Calculated properties

r²SCAN+U run on orthorhombic PtCuO2 (space group Pmmm) finished: 3d orbital population per Cu atom (occupied states) = 9.4, E_F-referenced center of mass of the occupied Cu 3d partial DOS = -4.36 eV, 5d orbital population per Pt atom (occupied states) = 8.2, E_F-referenced center of mass of the occupied Pt 5d partial DOS = -3.63 eV, 2p orbital population per O atom (occupied states) = 5.0, E_F-referenced center of mass of the occupied O 2p partial DOS = -6.01 eV
DFT-r2SCAN run on monoclinic Pb2BaTeO6 (space group P2_1/c) finished: 5s orbital population per Te atom (occupied states) = 0.7, occupied Te 5s band centre relative to the VBM = -9.11 eV, 5p orbital population per Te atom (occupied states) = 1.2, occupied Te 5p band centre relative to the VBM = -4.95 eV, 2p orbital population per O atom (occupied states) = 5.1, occupied O 2p band centre relative to the VBM = -2.21 eV
DFT-r2SCAN run on hexagonal SnZrHfN (space group P-6m2) finished: 5d orbital population per Hf atom (occupied states) = 2.8, E_F-referenced center of mass of the occupied Hf 5d partial DOS = -3.48 eV, 4d orbital population per Zr atom (occupied states) = 2.9, E_F-referenced center of mass of the occupied Zr 4d partial DOS = -2.93 eV, 5s orbital population per Sn atom (occupied states) = 1.4, E_F-referenced center of mass of the occupied Sn 5s partial DOS = -8.07 eV
DFT-r2SCAN run on Ti2WSn (space group P4/mmm) finished: 5p orbital population per Sn atom (occupied states) = 3.1, E_F-referenced center of mass of the occupied Sn 5p partial DOS = -3.58 eV
DFT-r2SCAN run on CaMnNb2N4 (space group Cmcm) finished: 3d orbital population per Mn atom (occupied states) = 5.4, E_F-referenced center of mass of the occupied Mn 3d partial DOS = -3.19 eV, 4d orbital population per Nb atom (occupied states) = 3.3, E_F-referenced center of mass of the occupied Nb 4d partial DOS = -4.35 eV, 2p orbital population per N atom (occupied states) = 4.2, E_F-referenced center of mass of the occupied N 2p partial DOS = -4.92 eV
DFT-r2SCAN run on monoclinic Sc6P2OS3 (space group C2/m) finished: 3d orbital population per Sc atom (occupied states) = 1.8, E_F-referenced center of mass of the occupied Sc 3d partial DOS = -3.40 eV, 3p orbital population per P atom (occupied states) = 4.0, E_F-referenced center of mass of the occupied P 3p partial DOS = -3.71 eV, 2p orbital population per O atom (occupied states) = 5.0, E_F-referenced center of mass of the occupied O 2p partial DOS = -6.38 eV
DFT-r2SCAN run on rhombohedral CdHg3Cs2F12 (space group R-3m) finished: 5p orbital population per Cs atom (occupied states) = 6.0, E_F-referenced center of mass of the occupied Cs 5p partial DOS = -6.05 eV, 5d orbital population per Hg atom (occupied states) = 9.7, E_F-referenced center of mass of the occupied Hg 5d partial DOS = -4.68 eV, 4d orbital population per Cd atom (occupied states) = 9.9, E_F-referenced center of mass of the occupied Cd 4d partial DOS = -5.68 eV
DFT-r2SCAN run on Pb2CuPuS5 (space group Cmc21) finished: 6s orbital population per Pb atom (occupied states) = 1.9, E_F-referenced center of mass of the occupied Pb 6s partial DOS = -7.02 eV, 6p orbital population per Pb atom (occupied states) = 1.4, 3d orbital population per Cu atom (occupied states) = 9.5, E_F-referenced center of mass of the occupied Cu 3d partial DOS = -2.42 eV, 6d orbital population per Pu atom (occupied states) = 2.5
DFT-r2SCAN run on hexagonal IrSc6Sb2 (space group P-62m) finished: 5p orbital population per Sb atom (occupied states) = 4.1, E_F-referenced center of mass of the occupied Sb 5p partial DOS = -3.37 eV
DFT-r2SCAN run on Fe2Si (space group Cmcm) finished: 3d orbital population per Fe atom (occupied states) = 6.9, E_F-referenced center of mass of the occupied Fe 3d partial DOS = -2.84 eV, 3p orbital population per Si atom (occupied states) = 3.1, E_F-referenced center of mass of the occupied Si 3p partial DOS = -4.93 eV
r²SCAN+rVV10 run on triclinic C10H12N2O4S (space group P-1) finished: 2p orbital population per N atom (occupied states) = 3.8, occupied N 2p band centre relative to the VBM = -4.75 eV, 3p orbital population per S atom (occupied states) = 3.8, occupied S 3p band centre relative to the VBM = -2.76 eV
r²SCAN+rVV10 run on monoclinic C6H5O3PSn (space group Cc) finished: 5s orbital population per Sn atom (occupied states) = 1.7, occupied Sn 5s band centre relative to the VBM = -3.00 eV, 5p orbital population per Sn atom (occupied states) = 1.1, occupied Sn 5p band centre relative to the VBM = -2.82 eV, 1s orbital population per H atom (occupied states) = 0.7, occupied H 1s band centre relative to the VBM = -5.45 eV
DFT-r2SCAN run on cubic RhMnTi2 (space group Fm-3m) finished: 3d orbital population per Ti atom (occupied states) = 2.8, E_F-referenced center of mass of the occupied Ti 3d partial DOS = -2.47 eV, 3d orbital population per Mn atom (occupied states) = 6.1, E_F-referenced center of mass of the occupied Mn 3d partial DOS = -1.53 eV, 4d orbital population per Rh atom (occupied states) = 8.2, E_F-referenced center of mass of the occupied Rh 4d partial DOS = -3.99 eV
DFT-r2SCAN run on orthorhombic ZnAgLa (space group Pnma) finished: 5d orbital population per La atom (occupied states) = 2.6, E_F-referenced center of mass of the occupied La 5d partial DOS = -1.91 eV, 4f orbital population per La atom (occupied states) = 0.2, E_F-referenced center of mass of the occupied La 4f partial DOS = -1.39 eV, 4d orbital population per Ag atom (occupied states) = 9.7, E_F-referenced center of mass of the occupied Ag 4d partial DOS = -5.19 eV
DFT-r2SCAN run on orthorhombic GaZn2Ca (space group Amm2) finished: 3d orbital population per Zn atom (occupied states) = 10, E_F-referenced center of mass of the occupied Zn 3d partial DOS = -7.40 eV, 4s orbital population per Ga atom (occupied states) = 1.5, E_F-referenced center of mass of the occupied Ga 4s partial DOS = -6.22 eV, 4p orbital population per Ga atom (occupied states) = 3.2, E_F-referenced center of mass of the occupied Ga 4p partial DOS = -2.54 eV
r²SCAN+rVV10 run on orthorhombic C4H4N6S4Zn (space group P2_12_12_1) finished: 1s orbital population per H atom (occupied states) = 0.5, occupied H 1s band centre relative to the VBM = -8.25 eV, 3p orbital population per S atom (occupied states) = 4.2, occupied S 3p band centre relative to the VBM = -2.91 eV